* β-GaS [P6_3/mmc], two-dimensional (2D) nanosheet, 1 layer: HSE06@PBE calculated minimum vertical band gap 3.690 eV; vs measured: bulk GaS (hexagonal layered, P63/mmc): smallest direct gap 3.1 eV
* As2Fe2Sr (101) [I4/mmm], 7.4 Å film: PBEsol γ_surf 1.4 J/m^2
* ordered SrTe0.75S0.25 [Pm-3m]: PBEsol polycrystalline longitudinal sound velocity 3.874 km s⁻¹, speed of sound (shear waves, polycrystal) 2.259 km s⁻¹, Debye temperature ΘD from the average sound velocity 230.5 K
* ordered InP0.75As0.25 [Amm2], neutral P antisite on the As site, 32-atom cell: PBE0@PBE calculated largest eigenvalue gap in the neighborhood of the Fermi level 1.720 eV, calculated gap between the highest occupied and lowest unoccupied levels 1.720 eV
* beta-P4Ru (010) [P-1], 13.2 Å film: rev-vdW-DF2 (remark: doubtful: it includes the strain energy of another functional's geometry) γ_surf 1.9 J/m^2
* CuZnS2 [Pmc21], (010) surface, 6.5 Å film: PBE+D3 density of states within about 0.2 eV of the Fermi energy 0.905 states/eV per atom
* BiS2Sb3Te4 [Cm], neutral Bi antisite on the Te site (site 3 of 4), 30-atom cell, from the pure elements: r2SCAN+D4 ΔEf 1.1 eV
* AlPt (110) [P4/mmm], 4.5 Å film: PBEsol γ_surf 1.2 J/m^2